{"formula": "rhombohedral FeF3", "sg": "R-3c", "case": "neutral Kr interstitial, 32-atom cell", "xc": "HSE03", "remark": "not the ground state; doubtful: the run may have ended in a false, metastable or unconverged electronic or spin state", "calculated max. energy gap near EF [eV]": 1.770, "calculated energy gap between occupied and unoccupied states [eV]": 1.770, "total spin moment ms of the cell [Bohr magnetons]": 38, "maximum atom-resolved spin moment [Bohr magnetons]": 4.395}
{"formula": "ordered MoS0.5Se1.5", "sg": "P3m1", "xc": "HSE06", "calculated max. energy gap near EF [eV]": 1.157, "calculated energy gap between occupied and unoccupied states [eV]": 1.157}
{"formula": "ordered ZnS0.25Se0.25Te0.5", "sg": "P3m1", "case": "zinc-site boron (next to 1 S and 3 Te), sublattice concentration 1/16", "xc": "PBE", "calculated max. energy gap near EF [eV]": 0.531, "calculated energy gap between occupied and unoccupied states [eV]": 0.000}
{"formula": "Ge3Si3N8", "sg": "R-3m", "case": "S substituting for N (next to 3 Ge and 1 Si), 1 in 16", "xc": "PBE", "calculated max. energy gap near EF [eV]": 1.030, "calculated energy gap between occupied and unoccupied states [eV]": 0.000}